Simulation summary

r2SCAN+rVV10 run on monoclinic Sc5GeTe4 in C2/m, No. 12 finished: magnetic moment = 0.00 μB per atom
r2SCAN+U run on BaFe(PO4)2 in C2/m (remark: the magnetic order is undecided) finished: magnetic moment = 0.33 μB per atom
r2SCAN run on Ca3YPt4 in I4/mmm finished: magnetic moment = 0.00 μB per atom
r2SCAN+U run on monoclinic Mg3VO4 in P2/c, No. 13 finished: magnetic moment = 0.00 μB per atom
r2SCAN+rVV10 run on monoclinic AsSe2 in C2, No. 5 finished: magnetic moment = 0.00 μB per atom
r2SCAN run on VMo5B4 in P4/m finished: magnetic moment = 0.00 μB per atom
HSE06 run on tetragonal Al2SeO6 in P42/mnm, No. 136 finished: magnetic moment = 0.00 μB per atom
HSE06 run on wurtzite magnesium selenide in P63mc, No. 186 finished: magnetic moment = 0.00 μB per atom
r2SCAN+D4 run on rhombohedral Y2GeBr2 in R-3m, No. 166 finished: magnetic moment = 0.00 μB per atom
r2SCAN run on hexagonal LaRh3B2 in P6/mmm, No. 191 finished: magnetic moment = 0.00 μB per atom
r2SCAN+rVV10 run on tetragonal ordered Hg0.5Zn0.5S in P-4m2, No. 115 finished: magnetic moment = 0.00 μB per atom
r2SCAN run on KAlSi3O8 in P-1 finished: magnetic moment = 0.00 μB per atom